Simulation summary

We ran r2SCAN0 on monoclinic Sc8RuSi7O28 (No. 8) and found that its E_form is -3.35 eV per atom.
We ran r2SCAN+rVV10 on monoclinic tin(II) phosphite (No. 14) and found that its E_form is -1.66 eV per atom.
We ran DFT-r2SCAN on trigonal Ti3MoGa2 (No. 164) and found that its incompressibility is 153 GPa.
When monoclinic NaLiGa2Si4O12 (No. 5) is calculated with r2SCAN+rVV10, the mass density is 3.85 g/cm3, the energy relative to competing phases is 5 meV per atom and the atomization energy per atom is 5.86 eV per atom.
When Mg2ZnTe3 (Cc) is calculated with r2SCAN+rVV10, the shear modulus G is 16 GPa and the Young's modulus E is 43 GPa.
When orthorhombic ZrPdSi (No. 62) is calculated with DFT-r2SCAN, the shear modulus G is 98 GPa and the Young's modulus E is 247 GPa.
We ran r2SCAN+rVV10, against HSE06's band edges on a P interstitial (P_i) in monoclinic Zn3TeSe2 (No. 9) and found that its acceptor level above the VBM is 1.44 eV.
When Ca on Sc's site in Sc2GeSe4 (Fd-3m) is calculated with a hydrogen-like model (on r2SCAN+rVV10's band mass) (remark: a hydrogen-like estimate), the acceptor level above the VBM is 0.01 eV and the depth of the deepest CTL from the closest band edge is 0.01 eV.
We ran DFT-HSE06 on trigonal Tl3V5O14 (No. 157) and found that its calculated E_gap is 2.93 eV.
When a N interstitial (N_i) in tetragonal ScPd15Cu4 (No. 123) is calculated with DFT-r2SCAN, the single-atom nitrogen binding energy in the host is -1.06 eV, the relaxation volume of one N interstitial is 8.6 Å^3 and the ΔM_tot of the cell on adding one N atom is 0.00 Bohr magnetons.
We ran r2SCAN+U on CoSn(BO3)2 (R-3) and found that its incompressibility is 169 GPa.
When triclinic Ba17CdCr12S36 (No. 1) is calculated with DFT-HSE06, the volume is 23.7 Å3/atom.